fluorinated monoclinic HfO₂(001) with 7.6 × 10¹⁴ bridging F atoms/cm², surface Hf atom (bonded to 4 O and 2 F, and to F of the adsorbate; 1.0 Å below the adsorbate-free surface's top heavy atom) beside intact adsorbed ClF3, surface concentration Γ = 0.95 nm⁻²
functional: r2SCAN ΔSCF on r2SCAN+rVV10 geometries
remark: its lab check passed, but had no case like this; one of several forms of this termination; the surface is metastable, as it has a lower form; at best metastable, as a reacted form is lower; less sure for a transition metal in a compound
Hf 4f7/2 binding energy shift relative to the substrate peak: 0.22 eV
initial-state term of ΔE_B(Hf 4f7/2) relative to the substrate line: -0.09 eV
Hf 4f7/2 core-level shift from the substrate line (final-state part only): 0.31 eV